DFT results

- TaSi2 (P6222, hexagonal), Ta vacancy at the stacking fault on (0001), with a shift of 1/6[2-1-10]: DFT-r2SCAN V_rel (far from the fault) -4.3 Å³
- Na_i in amorphous Y2O3, charge +1, mean over cells' lowest sites: DFT-r2SCAN (remark: this method missed its lab check; a learned potential made the glass) distance between Na and the closest atom 2.17 angstrom
- dissociation of Ta(NH2)F5* into Ta(NH)F5* and H* on N-terminated ε-TaN(10-11): optB88-vdW//rev-vdW-DF2 (remark: this method puts whole depositions too far uphill; a bond is so stretched that an adsorbate may be little more than its pieces) reaction energy with each species adsorbed separately -1.28 eV
- the gas-phase reaction MoCl5 + Si(O)(OSiH3)2 → Mo(OSiCl(OSiH3)2)Cl4, second reactant: a molecular model of a silanone, which is an Si=O; surface modeled: silica: collision theory for hard spheres 5 Å across (remark: not checked against measurements; no saddle was found, and the real rate may be far lower) decadic logarithm of an upper limit on the reaction rate constant in cm³ per molecule per second at 100 °C in the high-pressure limit -9.6, decadic logarithm of an upper limit on the reaction rate constant in cm³ per molecule per second at 200 °C in the high-pressure limit -9.6, decadic logarithm of an upper limit on the reaction rate constant in cm³ per molecule per second at 300 °C in the high-pressure limit -9.5, decadic logarithm of an upper limit on the reaction rate constant in cm³ per molecule per second at 400 °C in the high-pressure limit -9.5
- La-substituted wurtzite GaN (16.7% cation-site substitution), stress-free, one quasi-random Ga40La8N48 cell, lowest unconstrained path found for polarization reversal in 48 formula units: DFT-r2SCAN (remark: not checked against measurements) ferroelectric switching barrier 58.8 meV per formula unit
- polar Pca2₁ phase of HfO2 with 6.25 cat.% Sc and 6.25 cat.% Ta, stress-free, one quasi-random Hf28Sc2Ta2O64 cell, uniform polarization reversal with oxygen crossing the cation planes, through Pbcm: r²SCAN+rVV10 (remark: not checked against measurements) ferroelectric switching barrier 161.0 meV per formula unit, energy of the switched state relative to the initial state, with the dopant sites unchanged 0.6 meV per formula unit, spontaneous polarisation along c, taken as half the switched charge 68.1 μC/cm2
- reaction 3 Rh(CH2CHCH2)3(g) + 4 SiH3CH3(g) → Rh3Si4(s) + 31/3 CH3CHCH2(g) + 7/2 H2(g): ωB97M(2) with measured sublimation enthalpies and rev-vdW-DF2's formation energy of the solid (remark: the same calculation in ωB97M-V missed its lab check) enthalpy change of the reaction at 298 K -8.12 eV
- cyclo[C(CCO)CCHCHCH] surface species on rhodium (211): r²SCAN+rVV10//rev-vdW-DF2 (remark: the same calculation in rev-vdW-DF2 missed its lab check; the slab's lower magnetic state isn't used) reaction energy to form it from the gases H2O, CH4 and H2 7.99 eV
- ZnInGaO4 (R3m, rhombohedral), Cd(In): DFT-HSE06 (remark: may be too shallow; not checked against measurements) zero-phonon line for electron capture in charge state 0 2.38 eV, Franck-Condon shift d_FC for capture of an electron by a center of charge 0 0.61 eV, average phonon energy for electron capture in charge state 0 56 meV, lower bound on the Huang–Rhys factor S for electron capture in charge state 0 10.8, configuration-coordinate crossing-point barrier for electron capture by the 0 charge state 1.29 eV, luminescence peak if a centre of charge 0 captures an electron radiatively 1.77 eV
- Tl-doped Σ9 (221)[1-10] symmetric tilt grain boundary of fcc Au, one solute atom per 0.77 nm²: DFT-PBEsol (remark: only its sign in r2SCAN was checked against measurements) ΔW_sep per solute atom (Rice-Wang), solute at the most stable site of either fracture surface, negative for embrittlement -0.86 eV
- two-atom system of uncharged P and Cr in free space, lowest electronic state found, relative to the separate atoms: scalar-relativistic Hartree-Fock (remark: not checked against measurements) interatomic potential energy U(r) at r = 0.2 Å 6991.3 eV, interatomic potential energy U(r) at r = 0.25 Å 4481.3 eV, interatomic potential energy U(r) at r = 0.3 Å 2971.9 eV, interatomic potential energy U(r) at r = 0.35 Å 2014.9 eV, interatomic potential energy U(r) at r = 0.4 Å 1416.0 eV, interatomic potential energy U(r) at r = 0.45 Å 1030.0 eV
- wurtzite AlN with Y on 8.33% of the cation sites, stress-free, one quasi-random Al44Y4N48 cell, single domain: DFT (LDA) (remark: not checked against measurements) stiffness matrix element C11 349 GPa, stiffness matrix element C12 146 GPa, stiffness matrix element C13 121 GPa, stiffness matrix element C33 315 GPa, stiffness matrix element C44 104 GPa
- gaseous C2H⁺, triplet, cation of: ethynyl radical: ωB97X-D3(BJ) net Hirshfeld charge on the carbon atom carrying no hydrogen atoms 0.46 e, Hirshfeld charge of the CH group 0.54 e, net Hirshfeld spin on the carbon centre with no bonded hydrogen neighbours 1.51, Hirshfeld spin density on the CH group 0.49
- alpha-Al2O3 (R-3c), Ga on Al's site, charge +1, spin 1/2, about C1 symmetry: PBEsol on HSE06 geometries total aluminum spin population -0.01 electrons, total gallium spin population 0.00 electrons, total oxygen spin population 1.00 electrons
- N on Se's site in free-standing monolayer 1T-PtSe2: dielectric-dependent range-separated hybrid r²SCAN (remark: such values missed their lab check) (1-/0) thermodynamic transition level above the valence band edge 2.11 eV, (1-/0) thermodynamic transition level below the conduction band edge 0.36 eV, ε(0/-1) − E_vac -4.33 eV
- amorphous In-Ga-Zn oxide (In:Ga:Zn = 4:1:1), O atom (neighbours Ga at 1.84 Å (which has 3 O), Zn at 2.00 Å (4 O), Zn at 2.03 Å (4 O), Zn at 2.20 Å (4 O); 2.6 Å from the defect) at an O vacancy (charge +1; the missing O was bonded to 1 In, 1 Ga and 2 Zn; nearest metals Ga at 1.7 Å, Zn at 2.3 Å, In at 2.4 Å, Zn at 2.5 Å and Zn at 3.3 Å): LAK on r²SCAN geometries (remark: a learned potential made the glass; it may ionize in a larger cell; this form is never the stable one in HSE06) s-like net spin within the atom's PAW radius 0.005 electrons, p-electron spin moment of the atom within its PAW sphere 0.050 electrons
- hydroxylated (101) face of α-cristobalite (SiO2) bearing 4.9 Q³ silanols per nm², etch step (*O)3Hf(OH) + HF(g) + H2O(g) → (*O)3HfF + H2O(g) + H2O(g) (HF replacing OH, with H2O as the proton's relay; Hf in place of the reacting Si atom), 1.63 nm² cell: r²SCAN+rVV10 (remark: not checked against measurements) net energy change from isolated reactants to isolated products -0.48 eV, ΔE_rxn from isolated reactants to adsorbed products (before desorption) -1.62 eV, combined desorption energy of the two volatile products 1.14 eV
- TaBr5 + CH3 → TaBr4 + CH3Br TS (abstraction, gas phase), doublet path: ωB97X-D3(BJ) imaginary-mode wavenumber (magnitude) 453 cm^-1, length of the extra tantalum-carbon bond connecting the two reaction partners 4.18 angstrom, Mayer bond index of the additional Ta–C bond joining the two reactants 0.14, Hirshfeld charge of the first reactant fragment -0.06 e, sum of atomic spin populations over the first reactant 0.36
- centrosymmetric orthorhombic (Pbcn) HfO2 with Ga dopants on 18.8% of the metal sites and dopant-compensating vacancies on 4.69% of the O sites, stress-free, one quasi-random Hf26Ga6O61 cell: DFT-r2SCAN (remark: not checked against measurements) shortest pseudocubic lattice parameter 4.860 angstrom, intermediate pseudocubic lattice parameter 5.176 angstrom, longest edge of the pseudocubic cell 5.698 angstrom
- gas-phase dissociation GeMe3(SiH3) → GeMe2(SiH3) + CH3: B2GP-PLYP-D3(BJ)//ωB97X-D3(BJ) (remark: not checked against measurements) BDE(0 K) 3.25 eV
- wurtzite GaN with Be on 8.33% of the cation sites and Sn on 8.33% of the cation sites, stress-free, one quasi-random Ga40Be4Sn4N48 cell: DFT-r2SCAN (remark: the same calculation in r2SCAN+rVV10 missed its lab check) electronic dielectric constant in the basal plane 5.55, optical dielectric constant along the c-axis 5.78
- ZrO2 (Pca21), interstitial Mn: r²SCAN with HSE06 band edges (remark: a lower state may be missing; less sure for a partly filled d or f shell; the host's gap may be too narrow) (3+/4+) thermodynamic transition level above the valence band edge 2.10 eV, (3+/4+) thermodynamic transition level below the conduction band edge 3.40 eV, (2+/3+) thermodynamic transition level above the valence band edge 2.61 eV, (2+/3+) thermodynamic transition level below the conduction band edge 2.89 eV, (1+/2+) thermodynamic transition level above the valence band edge 3.35 eV, (1+/2+) thermodynamic transition level below the conduction band edge 2.15 eV
- aminated (001) face of monoclinic-phase HfO2 carrying 3.8 bridge-bonded NH2 and 3.8 bridge-bonded OH per square nanometer, after adsorbing 7.6 molecules of HCl per square nanometer, removal of one surface atom as H2O(g), 1.05 nm² cell: HSE06//r²SCAN+rVV10 (remark: not checked against measurements; a rebuilt layer, which a real surface needn't reach; an upper bound; the starting surface has a lower form) energy required for removal at the least strongly held site found, any ligands being taken from the surface 1.44 eV
- an isolated pair of neutral Na and Ar atoms, lowest electronic state found, relative to the separate atoms: scalar-relativistic MP2 (remark: not checked against measurements) interatomic potential energy U(r) at r = 0.9 Å 80.47 eV, interatomic potential energy U(r) at r = 1 Å 57.58 eV, interatomic potential energy U(r) at r = 1.1 Å 42.11 eV, interatomic potential energy U(r) at r = 1.2 Å 30.51 eV, interatomic potential energy U(r) at r = 1.3 Å 21.62 eV, interatomic potential energy U(r) at r = 1.4 Å 15.03 eV